PBEsol on r²SCAN geometries gives a recoiling Se atom in WSe2 (2H polytype, bonded to 3 W, 168-atom cell at 0 K, at r2SCAN+rVV10's lattice, kicked about 3° off [11-20], 47° from pointing at a bonded neighbour, on a line that passes 0.2 Å from the Se atom 3.3 Å ahead, one trajectory after a recoil of 29.7 eV) (remark: not checked against measurements) an E$_{stored}$ (relaxed defect configuration) of 6.25 eV.

PBEsol on r²SCAN geometries predicts that a recoiling Al atom in AlAs (F-43m) (bonded to 4 As, 144-atom cell at 0 K, kicked about 3° off [110], 38° from pointing at a bonded neighbour, on a line that passes 0.2 Å from the Al atom 4.0 Å ahead, one trajectory after a recoil of 11.9 eV) (remark: not checked against measurements) has an E$_{stored}$ (relaxed defect configuration) of 4.61 eV.

HSE06 on r²SCAN geometries predicts that a primary B recoil in boron nitride (F$\bar{4}$3m) (struck atom bonded to 4 N, 27.1 eV transferred, single event, 184 atoms per cell, 0 K, initial momentum ~3° off [110] and 38° off the direction to a bonded atom, B lying 2.5 Å downrange at a lateral offset of 0.1 Å) (remark: not checked against measurements) has an E$_{stored}$ (relaxed defect configuration) of 14.42 eV.

r²SCAN molecular dynamics predicts that a primary C recoil in carborundum (P6$_3$mc) (4H polytype, PKA on one of the inequivalent sites, coordinated by 4 Si, 192-atom supercell at 0 K, recoil direction about 3° from [10$\bar{1}$0] and 59° from the direction to a bonded neighbor, impact parameter 0.7 Å with the Si atom 3.5 Å ahead) (remark: not checked against measurements) has an excess energy of the relaxed damaged cell over the undamaged cell following a recoil of 35.7 eV of 11.59 eV.

HSE06 on r²SCAN geometries gives a primary Mo recoil in molybdenum(IV) sulfide (2H phase, S coordination 6, 150 atoms, 0 K, r2SCAN+rVV10 a and c, Miller-Bravais recoil direction [1 -0.71 -0.29 -0.73], 24° from the nearest bond, impact parameter 1.0 Å relative to the S atom 2.2 Å ahead, one trajectory, recoil energy 20.6 eV) (remark: not checked against measurements; run without spin, though a magnetic state lies lower) an E$_{stored}$ (relaxed defect configuration) of 9.37 eV.

HSE06 on r²SCAN geometries gives a recoiling O atom in InGaZnO4 (layered, Ga/Zn-ordered structure, axes b < a < c, bonded to 1 Ga and 3 In, 182-atom cell at 0 K, kicked along [-1 0.49 -0.37], 60° from pointing at a bonded neighbour, on a line that passes 0.8 Å from the Zn atom 3.7 Å ahead, one trajectory after a recoil of 20.6 eV) (remark: not checked against measurements; may depend on the k-points and the cell's size) an E$_{stored}$ (relaxed defect configuration) of 6.23 eV.

RPBE on r²SCAN geometries predicts that a primary Sb recoil in gallium(III) antimonide (F$\bar{4}$3m) (144-atom simulation box at 0 K, individual trajectory at recoil energy 13.1 eV, 4 bonded Ga neighbours, impulse along [0.75 0.4 1] at 54° to the direction towards one of them, Sb atom 4.1 Å forward along the recoil axis and 1.4 Å off it) (remark: not checked against measurements) has an E$_{stored}$ (relaxed defect configuration) of 1.26 eV.